Computed values

| crystal | symmetry | case | theory | remark | result |
|---|---|---|---|---|---|
| Mg3MoN4 | P-1 | - | r²SCAN | - | energy of formation -0.7 eV/atom |
| SrZn2MoN4 | Pna21 | - | r²SCAN | - | density 5.41 g/cm³; energy above competing phases 90 meV/atom; cohesive energy 4.21 eV/atom |
| Zr3MoN5 | P63/mcm | - | r²SCAN | - | energy of formation -1.3 eV/atom |
| Mn6RhSi | Fm-3m | - | r²SCAN | - | volume 13 Å³/atom |
| FeCoAg2 | P4mm | - | r²SCAN | the magnetic order is undecided | largest atomic moment 3.13 μB; magnetisation 0.00 T; size of the spin polarisation at Fermi level 0.00 %; lead of parallel spins over the best other order -3 meV per magnetic atom |
| CuSi2O5 | Pmma | double counting: following, bands: r2scan, kelvin: 600 | r²SCAN+DMFT at 600 K, paramagnetic | - | paramagnet's largest lasting local moment along one axis by DMFT 0.88 μB; largest instantaneous local moment along one axis by DMFT 0.94 μB |
| SrHgNb2O7 | Imma | - | G0W0 with the Bethe-Salpeter equation (from r²SCAN) | - | energy of the lowest direct exciton by G0W0 and the Bethe-Salpeter equation 3.85 eV; calculated binding energy of the exciton that the optical gap counts 0.59 eV |
| Ga5BiP4 | P3m1 | - | r²SCAN+rVV10 | - | volume 21 Å³/atom |
| Ni2Sn3O8 | R-3m | - | r²SCAN+U | - | largest atomic moment 1.72 μB; magnetisation 0.00 T; lead of parallel spins over the best other order -71 meV per magnetic atom |
| BaTaO2N | Pmc21 | light: lamp, lifetime: 1, gap: HSE06, bands: semilocal, shift: -0.6 | a photovoltaic cell's simulation (drift-diffusion from r²SCAN+rVV10 and HSE06, with an input set by hand) | with an input set by hand | cell efficiency under the lamp 14.5 %; open-circuit voltage under the lamp 0.63 V; short-circuit current per watt under the lamp 324 mA/W; fill factor under the lamp 71 % |
| CaFe2O3 | Pmmn | - | PBEsol+DMFT at 600 K, paramagnetic | - | largest instantaneous local moment along one axis by DMFT 3.87 μB; paramagnet's largest lasting local moment along one axis by DMFT 3.85 μB; gap of the paramagnet by DMFT 2.3 eV |
| Pt3HgCd2 | P4/nmm | - | r²SCAN | - | density 15.99 g/cm³; energy above competing phases 74 meV/atom; cohesive energy 3.51 eV/atom; states at Fermi level 0.36 per eV per atom |